At the r2SCAN level, MgAgGa2 intermetallic (No. 123) shows a permittivity at 633 nm (ε1) of -22 and a permittivity at 633 nm (ε2) of 22.
At the r2SCAN level, ordered Mg0.5Zn1.5Au (No. 71) shows a reflectance (450 nm) of 70 %, a reflectance (550 nm) of 75 %, a reflectance (633 nm) of 71 % and a reflectance (650 nm) of 71 %.
According to r2SCAN, the lanthanum cobalt antimonide La6Co13Sb (No. 140) has an electrons per atom (filled shells, Sb 5s) of 1.5, a band centre from the Fermi level (filled shells, Sb 5s) of -9.48 eV, an electrons per atom (filled shells, Sb 5p) of 3.7 and a band centre from the Fermi level (filled shells, Sb 5p) of -2.77 eV.
At the r2SCAN level, BaZn2GaP (I4mm) shows an interband ε2 (0.5 eV) of 20, an interband ε2 (0.75 eV) of 17, an interband ε2 (1 eV) of 18, an interband ε2 (1.25 eV) of 19, an interband ε2 (1.5 eV) of 15 and an interband ε2 (2 eV) of 18.
According to r2SCAN, SrZnSn (P63/mmc) (remark: metallic, and in good metals electrons carry most of the heat) has an electronic thermal conductivity by Wiedemann Franz at 300 K (PBEsol + spin-orbit coupling) of 10 W/(m K), a bulk over shear modulus of 1.28, a longitudinal sound speed of 4.06 km/s, a transverse sound speed of 2.51 km/s, a mean sound speed of 2.77 km/s, a Debye temperature of 271 K and a minimum lattice thermal conductivity of 0.55 W/(m K).
According to r2SCAN shifted to the HSE06 gap, the copper niobium oxide Cu3Nb2O8 (No. 2) has a refractive index at 589 nm (at 31° from c) of 2.10, a refractive index at 589 nm (at 57° from b) of 2.30 and a refractive index at 589 nm (at 33° from b) of 2.34.
According to r2SCAN+rVV10, CsEuI2Cl (P4/mbm) has a band centre from the valence band top (filled shells, I 5p) of -4.09 eV, an electrons per atom (filled shells, Cl 3p) of 5.5 and a band centre from the valence band top (filled shells, Cl 3p) of -4.92 eV.
At the r2SCAN level, the zirconium antimonide Zr11Sb18 (No. 122) shows a formation energy of -0.66 eV per atom.
According to HSE06, CuC2O4·3H2O (No. 54) has a theoretical least direct gap of 3.91 eV.
At the r2SCAN+U level, the sodium calcium plutonium bromide NaCaPuBr6 (No. 163) shows a mean Bader basin volume (Na) of 10.6 Å³, a mean Bader basin volume (Ca) of 13.8 Å³, a mean Bader basin volume (Pu) of 21.5 Å³ and a mean Bader basin volume (Br) of 42.7 Å³.
At the r2SCAN level, ZrCrPd14 intermetallic (No. 123) shows a theoretical band gap of 0.00 eV.
At the r2SCAN level, Sc6C2O (No. 12) (remark: metallic, and in good metals electrons carry most of the heat) shows a bulk over shear modulus of 1.64, a longitudinal sound speed of 7.10 km/s, a transverse sound speed of 4.11 km/s, a mean sound speed of 4.56 km/s, a Debye temperature of 531 K and a minimum lattice thermal conductivity of 1.3 W/(m K).
At the r2SCAN+rVV10 level, SnY4TeSe2 (No. 10) shows a states at Fermi level with spin-orbit coupling of 0.34 per eV per atom.
At the r2SCAN+U level, the thallium nickel indium fluoride Tl2NiInF6 (No. 225) shows an effective density of valence states at 300 K of 1.6e+20 per cm³.
According to r2SCAN, CaTa2Al4 intermetallic (No. 139) has a formation energy of -0.27 eV per atom.
At the r2SCAN level, copper (No. 166) shows a bulk modulus of 164 GPa. Experiment gives Cu (fcc, Fm-3m) a bulk modulus of 137 GPa (298 K).
At the HSE06 level, the yttrium iron iridium oxide Y2FeIrO7 (No. 74) shows a theoretical band gap of 0.66 eV.
At the r2SCAN+rVV10 level, the strontium rhodium germanide SrRhGe (No. 129) shows a colour CIELAB (L*) of 72, a colour CIELAB (a*) of 6, a colour CIELAB (b*) of 13 and a colour CIELAB (C*) of 15.
At the r2SCAN level, Sc2W2Si2C (C2/m) shows a volume of 16.0 Å³ per atom.
According to r2SCAN, ordered Rb0.5K0.5NO3 (No. 15) has an electron effective mass of 2.50 electron masses.
According to r2SCAN+U, the barium beryllium manganese chloride BaBe2MnCl8 (No. 148) has an electron mass (in the ab plane) of 7.3 m_e and an electron mass (along c) of 8.6 m_e.
According to r2SCAN+rVV10, ordered Rb0.5K2.5OCl (No. 38) has an energy above hull of 38 meV/atom, a cohesive energy of 2.98 eV/atom and a density of 2.38 g/cm³.
At the r2SCAN level, the barium palladium germanide BaPdGe (No. 198) shows a mean Bader basin volume (Ba) of 28.1 Å³, a mean Bader basin volume (Pd) of 26.0 Å³ and a mean Bader basin volume (Ge) of 24.7 Å³.
At the r2SCAN level, La6Mg5Zn (Cmmm) shows a permittivity at 633 nm (ε1) of -8.2 and a permittivity at 633 nm (ε2) of 19.